Simulation summary

Formula & Space group & Case & Method & Result \\
\hline
zincblende ZnS & - & -2.4% biaxial strain in the (001) plane & LDA & lowest optical phonon at the zone centre (negative if imaginary) 301.9 cm⁻¹ \\
1T-RhTe2 & P-3m1 & - & LDA & lowest optical phonon at the zone centre (negative if imaginary) 120.7 cm⁻¹ \\
akimotoite (MgSiO3) & R-3 & +2% uniaxial strain along [0001], other dimensions held & rigid-ion Morse (force field) & lowest optical phonon at the zone centre (negative if imaginary) 178.9 cm⁻¹ \\
Si₃C & #115 & - & GFN1-xTB (tight binding) & lowest optical phonon at the zone centre (negative if imaginary) 181.6 cm⁻¹ \\
Ga₂YN₃ & #71 & - & r2SCAN & lowest optical phonon at the zone centre (negative if imaginary) -272.0 cm⁻¹; mean electronic relative permittivity 8.474 \\
Ge7Si & P3m1 & -2.25% uniaxial strain along [11-20] & PBEsol & lowest optical phonon at the zone centre (negative if imaginary) 47.18 cm⁻¹ \\
Mg₂HgSeTe₂ & #119 & +3.6% biaxial strain in the (001) plane, other dimensions held & PBEsol & lowest optical phonon at the zone centre (negative if imaginary) 32.22 cm⁻¹ \\
In₃B₃P₄As₂ & #8 & - & PET-OMAD-S (machine-learned potential) & lowest optical phonon at the zone centre (negative if imaginary) 47.99 cm⁻¹ \\
Si2N2O & Cmc21 & - & PET-OMat-S (machine-learned potential) & lowest optical phonon at the zone centre (negative if imaginary) 176.0 cm⁻¹ \\
Tc₂Al & #139 & -1.5% uniaxial strain along [001] & PBEsol & lowest optical phonon at the zone centre (negative if imaginary) 272.3 cm⁻¹ \\
gamma-Ge3N4 & Fd-3m & +1.5% biaxial strain in the (001) plane & PBEsol & lowest optical phonon at the zone centre (negative if imaginary) 136.3 cm⁻¹ \\
ordered HgS₀.₅Te₀.₅ & #156 & on the lattice of Cd2STe & PET-OMat-S (machine-learned potential) & lowest optical phonon at the zone centre (negative if imaginary) 17.00 cm⁻¹ \\